Simulation summary

BaAu3In2 (space group Cmcm) | r2SCAN | DOS at the Fermi level (SOC included) 0.52 per eV per atom
Sc2IrAg (space group No. 225) | r2SCAN | DOS at the Fermi level (SOC included) 0.45 per eV per atom
Sc2Zn2Sn (space group P4/mbm) | r2SCAN | DOS at the Fermi level (SOC included) 0.36 per eV per atom
Hf9V4S (space group P63/mmc) | r2SCAN | DOS at the Fermi level (SOC included) 0.96 per eV per atom | cohesive energy per atom with spin-orbit coupling (SOC) 5.64 eV atom⁻¹
La6Mg5Bi (space group Cmmm) | r2SCAN | DOS at the Fermi level (SOC included) 0.78 per eV per atom
UNi5Si3 (space group No. 62) | r2SCAN | DOS at the Fermi level (SOC included) 0.68 per eV per atom
PaOI (space group No. 12) | r2SCAN+rVV10 | DOS at the Fermi level (SOC included) 0.29 per eV per atom
Pd3Sb (space group No. 59) | r2SCAN | DOS at the Fermi level (SOC included) 0.51 per eV per atom
Zr2Pt9Al (space group No. 123) | r2SCAN | DOS at the Fermi level (SOC included) 0.33 per eV per atom | cohesive energy per atom with spin-orbit coupling (SOC) 6.05 eV atom⁻¹
HfPd2Pt (space group No. 123) | r2SCAN | DOS at the Fermi level (SOC included) 0.10 per eV per atom
Ca3NiPd2Pt6 (space group No. 166) | r2SCAN | DOS at the Fermi level (SOC included) 0.54 per eV per atom
Hf2CoZn (space group No. 123) | r2SCAN | DOS at the Fermi level (SOC included) 0.84 per eV per atom | cohesive energy per atom with spin-orbit coupling (SOC) 4.84 eV atom⁻¹
RbLuCuTe3 (space group No. 63) | r2SCAN+rVV10 | DOS at the Fermi level (SOC included) 0.37 per eV per atom
Cr2RhIr (space group No. 65) | r2SCAN | DOS at the Fermi level (SOC included) 1.09 per eV per atom | cohesive energy per atom with spin-orbit coupling (SOC) 4.85 eV atom⁻¹
ZrPtCu (space group No. 107) | r2SCAN | DOS at the Fermi level (SOC included) 0.38 per eV per atom | cohesive energy per atom with spin-orbit coupling (SOC) 5.61 eV atom⁻¹
CrRh9Pt2 (space group No. 123) | r2SCAN | DOS at the Fermi level (SOC included) 1.19 per eV per atom | cohesive energy per atom with spin-orbit coupling (SOC) 5.16 eV atom⁻¹
WMo5 (space group Cmmm) | r2SCAN | DOS at the Fermi level (SOC included) 0.50 per eV per atom
BaPdAgSb2 (space group No. 129) | r2SCAN+rVV10 | DOS at the Fermi level (SOC included) 0.31 per eV per atom
ScMgAu2 (space group No. 225) | r2SCAN | DOS at the Fermi level (SOC included) 0.47 per eV per atom
Co2Ni2Pt7 (space group No. 2) | r2SCAN | DOS at the Fermi level (SOC included) 0.85 per eV per atom | cohesive energy per atom with spin-orbit coupling (SOC) 5.05 eV atom⁻¹
TmTl3 (space group No. 221) | r2SCAN | DOS at the Fermi level (SOC included) 0.53 per eV per atom
Cr3Rh2Ir3 (space group Immm) | r2SCAN | DOS at the Fermi level (SOC included) 0.73 per eV per atom | cohesive energy per atom with spin-orbit coupling (SOC) 5.22 eV atom⁻¹
Pa6C5H (space group No. 12) | r2SCAN | DOS at the Fermi level (SOC included) 0.63 per eV per atom
MgHf3Ir4 (space group No. 166) | r2SCAN | DOS at the Fermi level (SOC included) 0.65 per eV per atom | cohesive energy per atom with spin-orbit coupling (SOC) 6.59 eV atom⁻¹
Pt2GaSb (space group No. 187) | r2SCAN | DOS at the Fermi level (SOC included) 0.36 per eV per atom
ScTiNi2Sn2 (space group No. 160) | r2SCAN | DOS at the Fermi level (SOC included) 0.56 per eV per atom
Co2Rh4Ir3 (space group No. 12) | r2SCAN | DOS at the Fermi level (SOC included) 1.02 per eV per atom | cohesive energy per atom with spin-orbit coupling (SOC) 5.48 eV atom⁻¹
TaNiP (space group No. 11) | r2SCAN | DOS at the Fermi level (SOC included) 0.49 per eV per atom | cohesive energy per atom with spin-orbit coupling (SOC) 5.90 eV atom⁻¹
VRh2Ir8 (space group C2/m) | r2SCAN | DOS at the Fermi level (SOC included) 0.91 per eV per atom | cohesive energy per atom with spin-orbit coupling (SOC) 6.22 eV atom⁻¹
Sr3YTe4 (space group No. 65) | r2SCAN+rVV10 | DOS at the Fermi level (SOC included) 0.30 per eV per atom
PuPdIn (space group No. 194) | r2SCAN | DOS at the Fermi level (SOC included) 0.89 per eV per atom
K3PbPu3S8 (space group No. 166) | r2SCAN+rVV10 | DOS at the Fermi level (SOC included) 0.87 per eV per atom